First-principles data

[ωB97M-V/SMD//B3LYP-D4] the aqueous cleavage of the Si-O bond of Si(OH)F2-OSiH3 (a cluster model of SiO2) by H3PO4 with H3O⁺, 3 further explicit waters, etchant at 1 mol/L, its parts already together, associative path (remark: this method missed its lab check; the change with temperature is unreliable): Gibbs energy barrier at 80 °C (largest rise from the reactants or any minimum reached first) = 66.8 kJ/mol, log10 of the Eyring rate per bond in s⁻¹ (80 °C, 1 mol/L of preassociated etchant) = 3.0, Gibbs energy barrier at 160 °C (largest rise from the reactants or any minimum reached first) = 82.6 kJ/mol, log10 of the Eyring rate per bond in s⁻¹ (160 °C, 1 mol/L of preassociated etchant) = 3.0
[ωB97M-V/SMD//B3LYP-D4] aqueous cleavage of the Si-N bond of Si(OH)3-N(SiH3)2 (a cluster model of silicon nitride) by water (helped by NH4⁺), 3 extra explicit H2O, [etchant] = 1 M, associative pathway (remark: this method missed its lab check; the change with temperature is unreliable; ωB97M-V's Si-N barriers are far below those from measured etch rates): Gibbs energy barrier at 80 °C (largest rise from the reactants or any minimum reached first) = 111.8 kJ/mol, log10 of the Eyring rate per bond in s⁻¹ (80 °C, 1 mol/L of etchant) = -3.7
[ωB97M-V/SMD//B3LYP-D4] the aqueous cleavage of the As-O bond of As(OH)2-OAs(OH)2 (a cluster model of the native oxide of a III-V compound of As) by F⁻, 3 further explicit waters, etchant at 1 mol/L, associative path (remark: this method missed its lab check; the change with temperature is unreliable): Gibbs energy barrier at 80 °C (largest rise from the reactants or any minimum reached first) = 74.3 kJ/mol, log10 of the Eyring rate per bond in s⁻¹ (80 °C, 1 mol/L of etchant) = 1.9
[ωB97M-V/SMD//B3LYP-D4] H2O2-mediated oxidation of the SiGe model compound Ge(SiH3)3–H at the Ge–H bond in water, extra explicit H2O: 3, etchant: 1 mol/L, mechanism: one-step oxidation (remark: this method missed its lab check; the change with temperature is unreliable; B3LYP-D4 and ωB97M-V disagree, so the saddle may be misplaced; probably too high, as this functional overestimates saddles with a long O-O bond; ωB97M-V's barriers for Ge and SiGe are far above those from measured etch rates): Gibbs energy barrier at 80 °C (largest rise from the reactants or any minimum reached first) = 171.3 kJ/mol, log10 of the Eyring rate per bond in s⁻¹ (80 °C, 1 mol/L of etchant) = -12.5
[ωB97M-V/SMD//B3LYP-D4] Si–N bond-breaking reaction between H3PO4 and Si(NHSiH3)(OH)2-NHSiH3 (silicon nitride in the cluster approximation) under aqueous conditions, 3 extra explicit H2O, [etchant] = 1 M, associative pathway (remark: this method missed its lab check; the change with temperature is unreliable; ωB97M-V's Si-N barriers are far below those from measured etch rates): Gibbs energy barrier at 80 °C (largest rise from the reactants or any minimum reached first) = 55.5 kJ/mol, log10 of the Eyring rate per bond in s⁻¹ (80 °C, 1 mol/L of etchant) = 4.7, Gibbs energy barrier at 160 °C (largest rise from the reactants or any minimum reached first) = 74.0 kJ/mol, log10 of the Eyring rate per bond in s⁻¹ (160 °C, 1 mol/L of etchant) = 4.0
[ωB97M-V/SMD//B3LYP-D4] hydrolysis of the Ga–As bond in the GaAs cluster model Ga(OH)2(H2O)-AsH2 by H2O in aqueous solution, hydrolysis in pure water, 6 additional explicit water molecules (remark: this method missed its lab check; the change with temperature is unreliable; the metal has fewer neighbors than in many solids, so may react far more easily than its film; the metal may hold too few waters; ωB97M-V's barriers on metals are below measured ones): Gibbs energy barrier at 80 °C (largest rise from the reactants or any minimum reached first) = 84.5 kJ/mol, log10 of the Eyring rate per bond in s⁻¹ (80 °C, in pure water) = 0.4, Gibbs energy barrier at 160 °C (largest rise from the reactants or any minimum reached first) = 102.1 kJ/mol, log10 of the Eyring rate per bond in s⁻¹ (160 °C, in pure water) = 0.6
[ωB97M-V/SMD//B3LYP-D4] hydrolysis of the Ge–Si bond in the SiGe cluster model GeH2(SiH3)-SiH3 by H2O in aqueous solution, 3 additional explicit water molecules, pure water, direct pathway without an adduct (remark: this method missed its lab check; the change with temperature is unreliable; ωB97M-V's barriers for Ge and SiGe are far above those from measured etch rates): Gibbs energy barrier at 80 °C (largest rise from the reactants or any minimum reached first) = 201.6 kJ/mol, log10 of the Eyring rate per bond in s⁻¹ (80 °C, in pure water) = -17.0, Gibbs energy barrier at 160 °C (largest rise from the reactants or any minimum reached first) = 212.2 kJ/mol, log10 of the Eyring rate per bond in s⁻¹ (160 °C, in pure water) = -12.6
[ωB97M-V/SMD//B3LYP-D4] Cl2-induced Ge–Ge bond oxidation in a GeH2(GeH3)-GeH3 cluster modeling elemental Ge under aqueous conditions, extra explicit H2O: 3, etchant: 1 mol/L, mechanism: one-step oxidation (remark: this method missed its lab check; the change with temperature is unreliable; ωB97M-V's barriers for Ge and SiGe are far above those from measured etch rates): Gibbs energy barrier at 80 °C (largest rise from the reactants or any minimum reached first) = 113.0 kJ/mol, log10 of the Eyring rate per bond in s⁻¹ (80 °C, 1 mol/L of etchant) = -3.9
[ωB97M-V/SMD//B3LYP-D4] the aqueous cleavage of the Ga-P bond of Ga(OH)2(H2O)-PH2 (a cluster model of GaP) by HF, 2 further explicit waters, etchant at 1 mol/L, a path on which the metal first binds the new group (remark: this method missed its lab check; the change with temperature is unreliable; the metal has fewer neighbors than in many solids, so may react far more easily than its film; the metal may hold too few waters; ωB97M-V's barriers on metals are below measured ones): Gibbs energy barrier at 80 °C (largest rise from the reactants or any minimum reached first) = 71.1 kJ/mol, log10 of the Eyring rate per bond in s⁻¹ (80 °C, 1 mol/L of etchant) = 2.4
[ωB97M-V/SMD//B3LYP-D4] the aqueous cleavage of the Si-O bond of Si(OH)3-OSi(OH)3 (a cluster model of SiO2) by HO2⁻ (keeping its O-O bond), 3 further explicit waters, etchant at 1 mol/L, associative path (remark: this method missed its lab check; the change with temperature is unreliable): Gibbs energy barrier at 80 °C (largest rise from the reactants or any minimum reached first) = 59.5 kJ/mol, log10 of the Eyring rate per bond in s⁻¹ (80 °C, 1 mol/L of etchant) = 4.1
[ωB97M-V/SMD//B3LYP-D4] aqueous cleavage of the Ge-S bond of Ge(OH)3-SGeH3 (a cluster model of sulfur-passivated germanium) by HF with H3O⁺, 3 more waters included explicitly, 1 mol dm⁻³ etchant with its components already associated, proceeds associatively (remark: this method missed its lab check; the change with temperature is unreliable): Gibbs energy barrier at 80 °C (largest rise from the reactants or any minimum reached first) = 81.0 kJ/mol, log10 of the Eyring rate per bond in s⁻¹ (80 °C, 1 mol/L of preassociated etchant) = 0.9
[ωB97M-V/SMD//B3LYP-D4] Sn-O scission by NH3(aq) in Sn(CH3)(OH)2-OSn(OH)2CH3 (Sn-oxo resist cluster model), with 3 extra explicit water molecules and 1 M etchant, route where the new group first attaches to the metal (remark: this method missed its lab check; the change with temperature is unreliable; the metal has fewer neighbors than in many solids, so may react far more easily than its film; the metal may hold too few waters; ωB97M-V's barriers on metals are below measured ones; forms with a further bridge, which can be much lower, were left out): Gibbs energy barrier at 80 °C (largest rise from the reactants or any minimum reached first) = 31.8 kJ/mol, log10 of the Eyring rate per bond in s⁻¹ (80 °C, 1 mol/L of etchant) = 8.2
[ωB97M-V/SMD//B3LYP-D4] water-induced rupture of the Ge–Ge bond in the model germanium cluster Ge(GeH3)(OH)2-GeH3 with the aid of HF in aqueous medium, 3 additional explicit water molecules, 1 M etchant, direct pathway without adduct formation (remark: this method missed its lab check; the change with temperature is unreliable; ωB97M-V's barriers for Ge and SiGe are far above those from measured etch rates): Gibbs energy barrier at 80 °C (largest rise from the reactants or any minimum reached first) = 160.1 kJ/mol, log10 of the Eyring rate per bond in s⁻¹ (80 °C, 1 mol/L of etchant) = -10.8
[ωB97M-V/SMD//B3LYP-D4] HCl-induced splitting of Ti(OH)3-OTi(OH)3 (TiO2 model cluster) at its Ti–O bond under aqueous conditions, 3 extra explicit H2O, [preassociated etchant] = 1 M, via initial coordination of the entering group to the metal (remark: this method missed its lab check; the change with temperature is unreliable; the metal has fewer neighbors than in many solids, so may react far more easily than its film; the metal may hold too few waters; ωB97M-V's barriers on metals are below measured ones; forms with a further bridge, which can be much lower, were left out): Gibbs energy barrier at 80 °C (largest rise from the reactants or any minimum reached first) = 51.3 kJ/mol, log10 of the Eyring rate per bond in s⁻¹ (80 °C, 1 mol/L of preassociated etchant) = 5.3
[ωB97M-V/SMD//B3LYP-D4] the aqueous cleavage of the Ge-O bond of Ge(OH)F2-OGe(OH)3 (a cluster model of GeO2) by OH⁻, 3 further explicit waters, etchant at 1 mol/L, associative path (remark: this method missed its lab check; the change with temperature is unreliable): Gibbs energy barrier at 80 °C (largest rise from the reactants or any minimum reached first) = 60.9 kJ/mol, log10 of the Eyring rate per bond in s⁻¹ (80 °C, 1 mol/L of etchant) = 3.9
[ωB97M-V/SMD//B3LYP-D4] Si-Si bond cleavage in SiH(OH)2-SiH3 (a cluster model of silicon) by OH⁻ in aqueous solution, 3 extra explicit H2O, [etchant] = 1 M, associative pathway (remark: this method missed its lab check; the change with temperature is unreliable): Gibbs energy barrier at 80 °C (largest rise from the reactants or any minimum reached first) = 39.6 kJ/mol, log10 of the Eyring rate per bond in s⁻¹ (80 °C, 1 mol/L of etchant) = 7.0
[ωB97M-V/SMD//B3LYP-D4] breaking of the silicon–oxygen bond of SiF3–OB(OH)2, a molecular model of borosilicate glass, by HF together with the H3O⁺ ion in water, 3 more waters included explicitly, 1 mol dm⁻³ etchant with its components already associated, proceeds associatively (remark: this method missed its lab check; the change with temperature is unreliable): Gibbs energy barrier at 80 °C (largest rise from the reactants or any minimum reached first) = 56.3 kJ/mol, log10 of the Eyring rate per bond in s⁻¹ (80 °C, 1 mol/L of preassociated etchant) = 4.5
[ωB97M-V/SMD//B3LYP-D4] the aqueous oxidation of the Ge-Ge bond of Ge(SiH3)2(OH)-GeH3 (a cluster model of SiGe) by H2O2, 3 further explicit waters, etchant at 1 mol/L, one-step oxidation (remark: this method missed its lab check; the change with temperature is unreliable; B3LYP-D4 and ωB97M-V disagree, so the saddle may be misplaced; probably too high, as this functional overestimates saddles with a long O-O bond; ωB97M-V's barriers for Ge and SiGe are far above those from measured etch rates): Gibbs energy barrier at 80 °C (largest rise from the reactants or any minimum reached first) = 174.2 kJ/mol, log10 of the Eyring rate per bond in s⁻¹ (80 °C, 1 mol/L of etchant) = -12.9
[ωB97M-V/SMD//B3LYP-D4] the aqueous cleavage of the Si-N bond of Si(NH2)3-NHSiH3 (a cluster model of silicon nitride) by water (helped by NH4⁺), 3 further explicit waters, etchant at 1 mol/L, associative path (remark: this method missed its lab check; the change with temperature is unreliable; probably overstates the barrier, as another protonated group would leave first; ωB97M-V's Si-N barriers are far below those from measured etch rates): Gibbs energy barrier at 80 °C (largest rise from the reactants or any minimum reached first) = 52.6 kJ/mol, log10 of the Eyring rate per bond in s⁻¹ (80 °C, 1 mol/L of etchant) = 5.1
[ωB97M-V/SMD//B3LYP-D4] Si-N cleavage reaction in silicon nitride wet etching by aqueous OH⁻ (model cluster Si(NH2)3-NHSi(NH2)3), 3 extra explicit H2O, [etchant] = 1 M, associative pathway (remark: this method missed its lab check; the change with temperature is unreliable; ωB97M-V's Si-N barriers are far below those from measured etch rates): Gibbs energy barrier at 80 °C (largest rise from the reactants or any minimum reached first) = 84.9 kJ/mol, log10 of the Eyring rate per bond in s⁻¹ (80 °C, 1 mol/L of etchant) = 0.3
[ωB97M-V/SMD//B3LYP-D4] the aqueous cleavage of the Si-Cl bond of Si(OH)3-Cl by acid hydrolysis with H3O⁺, 3 further explicit waters, etchant at 1 mol/L, associative path (remark: this method missed its lab check; the change with temperature is unreliable; probably too high, as the hydronium must stay beside the bond): Gibbs energy barrier at 80 °C (largest rise from the reactants or any minimum reached first) = 76.1 kJ/mol, log10 of the Eyring rate per bond in s⁻¹ (80 °C, 1 mol/L of etchant) = 1.6, Gibbs energy barrier at 160 °C (largest rise from the reactants or any minimum reached first) = 92.6 kJ/mol, log10 of the Eyring rate per bond in s⁻¹ (160 °C, 1 mol/L of etchant) = 1.8
[ωB97M-V/SMD//B3LYP-D4] Si–N bond-breaking reaction between H3PO4 and Si(OH)3-NHSiH3 (silicon nitride in the cluster approximation) under aqueous conditions, 3 extra explicit H2O, [etchant] = 1 M, associative pathway (remark: this method missed its lab check; the change with temperature is unreliable; ωB97M-V's Si-N barriers are far below those from measured etch rates): Gibbs energy barrier at 80 °C (largest rise from the reactants or any minimum reached first) = 55.2 kJ/mol, log10 of the Eyring rate per bond in s⁻¹ (80 °C, 1 mol/L of etchant) = 4.7, Gibbs energy barrier at 160 °C (largest rise from the reactants or any minimum reached first) = 73.6 kJ/mol, log10 of the Eyring rate per bond in s⁻¹ (160 °C, 1 mol/L of etchant) = 4.1
[ωB97M-V/SMD//B3LYP-D4] the aqueous oxidation of the Ge-Te bond of GeH2(OH)-TeGeH3 (a cluster model of GeTe) by H2O2, 3 further explicit waters, etchant at 1 mol/L, multistep oxidation (remark: this method missed its lab check; the change with temperature is unreliable; B3LYP-D4 and ωB97M-V disagree, so the saddle may be misplaced; probably too high, as this functional overestimates saddles with a long O-O bond): Gibbs energy barrier at 80 °C (largest rise from the reactants or any minimum reached first) = 131.9 kJ/mol, log10 of the Eyring rate per bond in s⁻¹ (80 °C, 1 mol/L of etchant) = -6.6
[ωB97M-V/SMD//B3LYP-D4] the aqueous cleavage of the Si-O bond of Si(OH)2-O in the ring Si(OH)2O(SiH2O)4 (a cluster model of SiO2) by water, 3 further explicit waters, in pure water, associative path (remark: this method missed its lab check; the change with temperature is unreliable): Gibbs energy barrier at 80 °C (largest rise from the reactants or any minimum reached first) = 91.3 kJ/mol, log10 of the Eyring rate per bond in s⁻¹ (80 °C, in pure water) = -0.6, Gibbs energy barrier at 160 °C (largest rise from the reactants or any minimum reached first) = 107.4 kJ/mol, log10 of the Eyring rate per bond in s⁻¹ (160 °C, in pure water) = 0.0